First-principles data

aqueous species TiO(C₂H₃O₂)(OH)₂(H₂O)₂⁻, octahedral, singlet, ligand bound by 1 carboxyl O; ligand, in any protonation state: acetate
functional: B3LYP-D4/C-PCM with 12 explicit outer waters
mean length of the Ti–O bonds to the ligand's carboxyl donors: 2.098 Å
average Ti=O bond length: 1.677 Å
mean titanium–oxygen distance for coordinated OH⁻: 1.917 Å
average titanium–water bond length: 2.396 Å
number of solute–H···OH₂ hydrogen bonds to the outer waters: 5
n_HB accepted from outer-shell waters: 9

aqueous [Ti(C6H6NO6)(OH)(H2O)], octahedral, singlet, ligand bound by 1 amine N and 3 carboxyl O; ligand, in any protonation state: nitrilotriacetate
functional: B3LYP-D4/C-PCM with 12 explicit outer waters
mean length of the Ti–O bonds to the ligand's carboxyl donors: 1.959 Å
average bond distance between Ti and the amine N of the ligand: 2.356 Å
mean titanium–oxygen distance for coordinated OH⁻: 1.749 Å
average titanium–water bond length: 2.025 Å
number of solute–H···OH₂ hydrogen bonds to the outer waters: 3
n_HB accepted from outer-shell waters: 5